Simulation summary

According to transition-state theory on rev-vdW-DF2//r2SCAN+rVV10 (no better than guessing on published processes), the initial uptake of HfCl4 with no inhibitor on bare Cu(111) versus amorphous Al2O3 with 7.2 F per nm² (precursor at 10 Pa) (remark: this method missed its lab check on sticking probabilities; first steps on ideal surfaces, not a film's selectivity; one patch of a glass that a learned potential made; the limits are for a further step that takes 1 s or no time; the slab has a lower form; this approach missed its lab check on selectivity) has a lower limit of log10 of the uptake rate on Cu(111) over that on fluorinated Al2O3 (150 °C) of -8.8, a lower limit of log10 of the uptake rate on Cu(111) over that on fluorinated Al2O3 (250 °C) of -10.2, a lower limit of log10 of the uptake rate on Cu(111) over that on fluorinated Al2O3 (350 °C) of -11.1, a upper limit of log10 of the uptake rate on Cu(111) over that on fluorinated Al2O3 (150 °C) of 2.1, a upper limit of log10 of the uptake rate on Cu(111) over that on fluorinated Al2O3 (250 °C) of 5.1 and a upper limit of log10 of the uptake rate on Cu(111) over that on fluorinated Al2O3 (350 °C) of 7.1.